First-principles data

We ran r2SCAN meta-GGA on PPdPtSr in Imm2, #44 and found that its absorption cross section per unit volume of a small sphere in water from 400 to 700 nm is 17 μm²/μm³ and its absorption cross section per unit volume of a small sphere in water from 700 to 1350 nm is 9.3 μm²/μm³.

We ran r2SCAN meta-GGA on Al2Rh4ScZn in P4/mmm, #123 and found that its absorption cross section per unit volume of a small sphere in water from 400 to 700 nm is 15 μm²/μm³ and its absorption cross section per unit volume of a small sphere in water from 700 to 1350 nm is 5.5 μm²/μm³.

When CuTa in Pmmn, #59 is calculated with r2SCAN meta-GGA, the absorption cross section per unit volume of a small sphere in water from 400 to 700 nm is 9.7 μm²/μm³ and the absorption cross section per unit volume of a small sphere in water from 700 to 1350 nm is 4.3 μm²/μm³.

We ran r2SCAN meta-GGA on CaGe3Ta in P63/mmc, #194 and found that its absorption cross section per unit volume of a small sphere in water from 400 to 700 nm is 12 μm²/μm³ and its absorption cross section per unit volume of a small sphere in water from 700 to 1350 nm is 4.4 μm²/μm³.

We ran r2SCAN meta-GGA on CuLaPtSi2 in I-4m2, #119 and found that its absorption cross section per unit volume of a small sphere in water from 400 to 700 nm is 19 μm²/μm³ and its absorption cross section per unit volume of a small sphere in water from 700 to 1350 nm is 7.9 μm²/μm³.

When IrPdTi2 in P4/mmm, #123 is calculated with r2SCAN meta-GGA, the absorption cross section per unit volume of a small sphere in water from 400 to 700 nm is 13 μm²/μm³ and the absorption cross section per unit volume of a small sphere in water from 700 to 1350 nm is 4.5 μm²/μm³.

We ran r2SCAN meta-GGA on ordered Hf0.5Ti0.5Nb7 in Cmmm, #65 and found that its absorption cross section per unit volume of a small sphere in water from 400 to 700 nm is 15 μm²/μm³ and its absorption cross section per unit volume of a small sphere in water from 700 to 1350 nm is 3.5 μm²/μm³.

We ran r2SCAN meta-GGA on CaIrSb in Pnma and found that its absorption cross section per unit volume of a small sphere in water from 400 to 700 nm is 23 μm²/μm³ and its absorption cross section per unit volume of a small sphere in water from 700 to 1350 nm is 7.0 μm²/μm³.

When YPt3Ga3 in R-3 is calculated with r2SCAN meta-GGA, the absorption cross section per unit volume of a small sphere in water from 400 to 700 nm is 12 μm²/μm³ and the absorption cross section per unit volume of a small sphere in water from 700 to 1350 nm is 4.0 μm²/μm³.

When Ca2Au6Ga in P-3m1 is calculated with r2SCAN meta-GGA, the absorption cross section per unit volume of a small sphere in water from 400 to 700 nm is 25 μm²/μm³ and the absorption cross section per unit volume of a small sphere in water from 700 to 1350 nm is 3.4 μm²/μm³.

When Ba4Br2PbTe in P2/m, #10 is calculated with r2SCAN+rVV10, the absorption cross section per unit volume of a small sphere in water from 400 to 700 nm is 13 μm²/μm³ and the absorption cross section per unit volume of a small sphere in water from 700 to 1350 nm is 7.0 μm²/μm³.

When ErCu2Si2 in I4/mmm is calculated with r2SCAN meta-GGA, the absorption cross section per unit volume of a small sphere in water from 400 to 700 nm is 15 μm²/μm³ and the absorption cross section per unit volume of a small sphere in water from 700 to 1350 nm is 6.4 μm²/μm³.

We ran r2SCAN meta-GGA on Sr2Au2Al in Fdd2 and found that its absorption cross section per unit volume of a small sphere in water from 400 to 700 nm is 30 μm²/μm³ and its absorption cross section per unit volume of a small sphere in water from 700 to 1350 nm is 5.0 μm²/μm³.

We ran r2SCAN+rVV10 on ClI2Ru in Amm2, #38 and found that its absorption cross section per unit volume of a small sphere in water from 400 to 700 nm is 13 μm²/μm³ and its absorption cross section per unit volume of a small sphere in water from 700 to 1350 nm is 1.8 μm²/μm³.

When AlCuGaV in Pmmm, #47 is calculated with r2SCAN meta-GGA, the absorption cross section per unit volume of a small sphere in water from 400 to 700 nm is 12 μm²/μm³ and the absorption cross section per unit volume of a small sphere in water from 700 to 1350 nm is 5.8 μm²/μm³.

When BiIn6La in Cmmm, #65 is calculated with r2SCAN meta-GGA, the absorption cross section per unit volume of a small sphere in water from 400 to 700 nm is 11 μm²/μm³ and the absorption cross section per unit volume of a small sphere in water from 700 to 1350 nm is 2.3 μm²/μm³.